First-principles data

[DFT (LDA)] In2Ga4PSb3As2 (space group Pm): volume = 26.3 Å³ per atom